DFT results

- Ta$_{6}$MnRu$_{5}$ in Immm: DFT (r2SCAN) partial DOS of Ta 5d states at E$_{F}$ per eV and Ta atom 0.70, partial DOS of Mn 3d states at E$_{F}$ per eV and Mn atom 0.63, partial DOS of Ru 4d states at E$_{F}$ per eV and Ru atom 0.48
- Sc$_{4}$Ni$_{3}$Rh in Pmmm: DFT (r2SCAN) partial DOS of Sc 3d states at E$_{F}$ per eV and Sc atom 0.48, partial DOS of Ni 3d states at E$_{F}$ per eV and Ni atom 0.49, partial DOS of Rh 4d states at E$_{F}$ per eV and Rh atom 0.25
- Ti2NiIr2CuGa2 in P-4m2: DFT (r2SCAN) partial DOS of Ti 3d states at E$_{F}$ per eV and Ti atom 0.80, partial DOS of Ni 3d states at E$_{F}$ per eV and Ni atom 0.25, partial DOS of Ir 5d states at E$_{F}$ per eV and Ir atom 0.27, partial DOS of Cu 3d states at E$_{F}$ per eV and Cu atom 0.27, partial DOS of Ga 4s states at E$_{F}$ per eV and Ga atom 0.023, partial DOS of Ga 4p states at E$_{F}$ per eV and Ga atom 0.25
- ScIrPtSn in F-43m: DFT (r2SCAN) partial DOS of Sc 3d states at E$_{F}$ per eV and Sc atom 0.37, partial DOS of Ir 5d states at E$_{F}$ per eV and Ir atom 0.83, partial DOS of Pt 5d states at E$_{F}$ per eV and Pt atom 0.42, partial DOS of Sn 5s states at E$_{F}$ per eV and Sn atom 0.098, partial DOS of Sn 5p states at E$_{F}$ per eV and Sn atom 0.34
- CuAl3 in Pnma: DFT (r2SCAN) partial DOS of Cu 3d states at E$_{F}$ per eV and Cu atom 0.087, partial DOS of Al 3p states at E$_{F}$ per eV and Al atom 0.22
- Y$_{2}$MnNi$_{2}$ in Immm: DFT (r2SCAN) partial DOS of Y 4d states at E$_{F}$ per eV and Y atom 0.93, partial DOS of Mn 3d states at E$_{F}$ per eV and Mn atom 0.51, partial DOS of Ni 3d states at E$_{F}$ per eV and Ni atom 0.33
- Mo2AlC in R3m: DFT (r2SCAN) partial DOS of Mo 4d states at E$_{F}$ per eV and Mo atom 0.78, partial DOS of Al 3p states at E$_{F}$ per eV and Al atom 0.11, partial DOS of C 2p states at E$_{F}$ per eV and C atom 0.060
- CrPd$_{4}$Ag in Pmmm: DFT (r2SCAN) partial DOS of Cr 3d states at E$_{F}$ per eV and Cr atom 1.63, partial DOS of Pd 4d states at E$_{F}$ per eV and Pd atom 0.85, partial DOS of Ag 4d states at E$_{F}$ per eV and Ag atom 0.11
- LaPd$_{2}$SbAs in P4/nmm: DFT (r2SCAN) partial DOS of As 4p states at E$_{F}$ per eV and As atom 0.22
- La$_{2}$Mn$_{12}$GaGe$_{11}$ in Cm: DFT (r2SCAN) partial DOS of Ge 4p states at E$_{F}$ per eV and Ge atom 0.17
- CaAg$_{2}$ZnIn in Imm2: DFT (r2SCAN) partial DOS of Ca 3d states at E$_{F}$ per eV and Ca atom 0.45, partial DOS of Ag 4d states at E$_{F}$ per eV and Ag atom 0.044, partial DOS of Zn 3d states at E$_{F}$ per eV and Zn atom 0.008, partial DOS of In 5s states at E$_{F}$ per eV and In atom 0.077, partial DOS of In 5p states at E$_{F}$ per eV and In atom 0.65
- SrIrCuSi$_{2}$ in I$\bar{4}$m2: DFT (r2SCAN) partial DOS of Sr 4d states at E$_{F}$ per eV and Sr atom 0.38, partial DOS of Ir 5d states at E$_{F}$ per eV and Ir atom 0.51, partial DOS of Cu 3d states at E$_{F}$ per eV and Cu atom 0.14, partial DOS of Si 3p states at E$_{F}$ per eV and Si atom 0.35
- SrNiSn$_{4}$ in Cmcm: DFT (r2SCAN) partial DOS of Sr 4d states at E$_{F}$ per eV and Sr atom 0.30, partial DOS of Ni 3d states at E$_{F}$ per eV and Ni atom 0.51, partial DOS of Sn 5s states at E$_{F}$ per eV and Sn atom 0.090, partial DOS of Sn 5p states at E$_{F}$ per eV and Sn atom 0.41
- Yb$_{4}$Rh$_{7}$Sb$_{6}$ in Im$\bar{3}$m: DFT (r2SCAN) partial DOS of Yb 5d states at E$_{F}$ per eV and Yb atom 0.31, partial DOS of Yb 4f states at E$_{F}$ per eV and Yb atom 4.26, partial DOS of Rh 4d states at E$_{F}$ per eV and Rh atom 0.56, partial DOS of Sb 5s states at E$_{F}$ per eV and Sb atom 0.048, partial DOS of Sb 5p states at E$_{F}$ per eV and Sb atom 0.26
- LaMn$_{2}$Rh$_{3}$ in P6/mmm: DFT (r2SCAN) partial DOS of La 5d states at E$_{F}$ per eV and La atom 0.52, partial DOS of La 4f states at E$_{F}$ per eV and La atom 0.055, partial DOS of Mn 3d states at E$_{F}$ per eV and Mn atom 0.41, partial DOS of Rh 4d states at E$_{F}$ per eV and Rh atom 0.53
- Ti$_{3}$Ni$_{2}$Au in P$\bar{3}$m1: DFT (r2SCAN) partial DOS of Ti 3d states at E$_{F}$ per eV and Ti atom 0.74, partial DOS of Ni 3d states at E$_{F}$ per eV and Ni atom 0.33, partial DOS of Au 5d states at E$_{F}$ per eV and Au atom 0.12